Computed values

[HSE06+D3] MgSe4V2 (C2/m) (remark: the magnetic order is undecided): maximum on-site magnetic moment = 1.85 μ_B, volume magnetization μ_0M = 0.34 T, lowest energy among non-FM spin configurations, referenced to FM = 1 meV per magnetic atom
[r²SCAN] Ni2S5Y2 (Cmc2_1): maximum on-site magnetic moment = 1.33 μ_B, volume magnetization μ_0M = 0.00 T
[r²SCAN] CsO2Tl (I-42d): computed band gap = 1.02 eV
[r2SCAN+rVV10] HgReO3 (P4mm): net spin moment = 0.00 Bohr magnetons per atom